Calculated properties

(1 1 0) K₃BiO₄ surface (P1̄), 7.6 Å film by LDA → CBM depth below vacuum 3.18 eV
RbCuC₂ (P4₂/mmc), point defect V_Cu⁰, 32-atom cell by r2SCAN → total spin moment ms of the cell 1 μB, maximum local spin moment 0.141 μB
CaCu2Zn2 (I4/mmm), neutral Zn vacancy (5-fold site), 30-atom cell by r2SCAN → average DOS within approximately ±0.4 eV of the Fermi level 0.413 states/eV per atom
Ca2Pt2Ga (P-1), Li substituting for Ga, 1 in 6 by PBEsol → ΔE_sub 1.06 eV
(0 0 1) LiInF₃ surface (P1̄), 13.2 Å film by PBEsol → E_vac − EF 5.43 eV
Ca2SnS3O (Pmc21) by PBEsol → volume per atom 19.9 A^3/atom
Na₂MnTeO₆ (R3), vanadium at the Mn position, 1 in 4 by HSE06 (remark: doubtful) → calculated largest eigenvalue gap in the neighborhood of the Fermi level 3.073 eV
NiAs-type AlP (P6₃/mmc), point defect Sn_P, 1 in 18 by HSE06 (remark: doubtful: it includes the strain energy of another functional's geometry) → ΔE_sub 2.43 eV
Ti₄Cu₃Al (P4mm), point defect Nb_Ti (site 2 of 4), 1 in 16 by r2SCAN+SOC (remark: doubtful: it includes the strain energy of another functional's geometry) → ΔE_sub 0.43 eV
Ni₅GaSe₈ (I4̄m2), point defect N_Se (next to 1 Ga and 3 Ni), 1 in 16 by r2SCAN → average DOS within approximately ±0.4 eV of the Fermi level 0.574 states/eV per atom
Fe₂Co₃ (P3m1), point defect Al_Fe (site 1 of 4), 6.25% Al by r2SCAN → average DOS within approximately ±0.4 eV of the Fermi level 0.846 states/eV per atom, spin polarisation in the vicinity of the Fermi level -70.41 %, maximum local spin moment 2.852 μB
Sr₃Sc₄O₉ (R3), point defect Y_Sr (site 3 of 3), 1 in 6 by HISS → calculated largest eigenvalue gap in the neighborhood of the Fermi level 4.424 eV, calculated gap between the highest occupied and lowest unoccupied levels 1.294 eV, total spin moment ms of the cell 1 μB, maximum local spin moment 0.066 μB
CaNbB₄, film, in (112̄0) orientation,, about 8 Å thick, with Sr for the outermost Ca by PBEsol → average DOS within approximately ±0.2 eV of the Fermi level 0.416 states/eV per atom
(1 0 0) Ti₆CoCu surface (I4/mmm), 6.3 Å film by r2SCAN → E_vac − EF 3.99 eV
Zr3O (P6322), Nb substituting for Zr, 1 in 18 by r2SCAN → ΔE_sub 0.78 eV
AgZnHgGaS2Se2 (Cm) by B1WC → calculated bandgap 1.02 eV
In₆AsSb₅ (P4mm), point defect Cd_In (next to 2 In and 8 Sb), 1 in 12 by HSE06 → ΔE_sub 0.20 eV
Y₂Au₃Ga₄Al (C222), point defect Li_Ga (site 3 of 3), 1 in 12 by vdW-DF-C09 (remark: doubtful: it includes the strain energy of another functional's geometry) → ΔE_sub 0.64 eV
ZrVSe4 (P2/m) by rVV10 → minimum optical phonon frequency ω_min at the Γ point (imaginary modes negative) 79.98 cm^-1
Sc₄Ru₂NiGa (R3̄m) by HSE03 → average DOS within approximately ±0.4 eV of the Fermi level 0.416 states/eV per atom
Ga₂Te₃Se₂ (C2/m) by SCAN+rVV10 → heat of formation -0.30 eV per atom
SnPt₁₁Al₄ (Pm), far pair by r2SCAN → average DOS within approximately ±0.4 eV of the Fermi level 0.231 states/eV per atom
(0 1 0) AgBi₂O₃F surface (P2₁/m), 7.1 Å film by PBEsol → ionisation energy 4.95 eV
(0 0 1) SrNiGe₂ surface (Cmcm), 8.3 Å film by N12 → E_vac − EF 3.30 eV